First-principles data

| crystal | space group | case | functional | remark | ΔE<sub>sub</sub> [eV] |
|---|---|---|---|---|---|
| TaNbCAs | P-3m1 | Ge substituting for As, 1 in 8 | DFT-r2SCAN | - | 0.62 |
| As<sub>2</sub>In<sub>8</sub>P<sub>3</sub>Sb<sub>3</sub> | Cm, no. 8 | P-site S (site 1 of 3), 1 in 9 | vdW-DF2 | doubtful: it includes the strain energy of another functional's geometry | -0.77 |
| HgMgTe<sub>3</sub>Zn | Cm, no. 8 | Hg-site Cd, 1 in 6 | DFT-r2SCAN | - | -0.76 |
| wolframite-type magnesium wolframate | - | W-site Ir, 1 in 8 | SOGGA11 | doubtful: it includes the strain energy of another functional's geometry | 7.90 |
| AsIn<sub>6</sub>P<sub>5</sub> | P-4m2, no. 115 | P-site C (site 2 of 3), 1 in 10 | r²SCAN+SOC | doubtful: it includes the strain energy of another functional's geometry | 3.55 |
| Ta<sub>3</sub>W<sub>5</sub> | Im-3m, no. 229 | Ta-site vanadium, 1 in 12 | DFT-HSE06 | - | 0.23 |
| BaAuZn2Ge | I4mm | Ag substituting for Au, 1 in 5 | PET-MAD-S 1.6 (machine-learned potential) | - | 0.84 |
| AlPd<sub>3</sub> | I4/mcm, no. 140 | Al-site Ge, 1 in 8 | DFT-PBEsol | - | 0.70 |
| SC16 gallium monoarsenide | - | Ga-site Ca, 1 in 16 | DFT-r2SCAN | - | -0.62 |
| AlB2-type hafnium diboride | - | Hf-site Ir, 1 in 8 | DFT-PBEsol | - | 5.13 |
| 2H-tungsten(IV) sulfide | - | W-site Er, 1 in 8 | rVV10 | - | 0.99 |
| O<sub>9</sub>Sc<sub>4</sub>Sr<sub>3</sub> | R3, no. 146 | Sc-site La (site 2 of 4), 1 in 8 | DFT-HSE06 | doubtful: it includes the strain energy of another functional's geometry | 1.06 |
| chalcopyrite zinc silicon nitride | - | Zn-site Li, 1 in 8 | DFT-r2SCAN | - | 1.07 |
| CN<sub>5</sub>Nb<sub>6</sub> | P-6m2, no. 187 | Nb-site Bi (site 1 of 3), 1 in 24 | r²SCAN+SOC | - | 6.98 |
| AlMo<sub>2</sub>W | P4<sub>2</sub>/mmc, no. 131 | W-site Re, 1 in 8 | DFT-PBEsol | - | -0.17 |
| MoS<sub>3</sub>SeV | Pmm2, no. 25 | S-site Bi (site 2 of 3), 1 in 12 | HSE06+D3(BJ) | doubtful: this method may have relaxed the cell to another structure than the given one | 1.82 |
| Sn<sub>3</sub>Sr<sub>5</sub> | Fmmm, no. 69 | Sn-site Si (8-fold site), 1 in 12 | DFT-PBEsol | - | 1.18 |
| MoPd<sub>2</sub> | I4/mmm, no. 139 | Pd-site Cu, 1 in 18 | DFT-HSE06 | - | 0.50 |
| CuRh<sub>2</sub>Si | Fm-3m, no. 225 | Rh-site Ru, 1 in 16 | DFT-r2SCAN | - | 0.71 |
| Hf<sub>3</sub>O<sub>8</sub>Sn | P2, no. 3 | O-site S (site 1 of 4), 1 in 16 | MACE-MPA-0 (machine-learned potential) | - | 4.87 |
| CaO<sub>4</sub>Pt<sub>2</sub> | P4<sub>2</sub>/mmc, no. 131 | Pt-site Sb, 1 in 8 | DFT-r2SCAN | doubtful | -2.17 |
| stibnite antimony(III) sulfide | - | Sb-site Pd (5-fold site), 1 in 16 | r²SCAN+rVV10 | - | 0.99 |
| MgRh6Si4 | P-6m2 | Ge substituting for Si (9-fold site), 1 in 12 | PET-OMAD-S (machine-learned potential) | - | 0.96 |
| hafnium pentatelluride (HfTe<sub>5</sub>) | Cmcm, no. 63 | Hf-site Sc, 1 in 6 | r²SCAN+rVV10 | doubtful | -0.42 |
| Ir<sub>2</sub>Mg<sub>3</sub>Y<sub>3</sub>Zn | P31m, no. 157 | Y-site La, 1 in 9 | DFT (LDA) | doubtful: it includes the strain energy of another functional's geometry | 0.20 |
| Cd<sub>3</sub>MgSe<sub>4</sub> | P-43m, no. 215 | Se-site As, 1 in 16 | DFT-r2SCAN | - | 2.55 |
| GaGePt | F-43m, no. 216 | Pt-site Cu, 1 in 8 | DFT-HSE06 | - | 1.76 |
| BaGe<sub>3</sub>Sr | C2/c, no. 15 | Ge-site Sn (site 2 of 3), 1 in 18 | DFT-HSE06 | - | -0.01 |
| FePd<sub>6</sub>W | P4/mmm, no. 123 | Fe-site Mn, 1 in 4 | DFT-HSE06 | doubtful: it includes the strain energy of another functional's geometry | -2.46 |
| Cu4Sn3Bi | Pmm2 | Pb substituting for Bi, 1 in 4 | DFT (LDA) | doubtful: it includes the strain energy of another functional's geometry | -0.04 |
| Cu<sub>4</sub>SnSr | F-43m, no. 216 | Cu-site Fe, 1 in 16 | DFT-PBEsol | - | 1.20 |
| Ba<sub>2</sub>CuO<sub>3</sub> | Immm, no. 71 | O-site H (next to 2 Cu), 1 in 15 | DFT-PBEsol | - | 2.45 |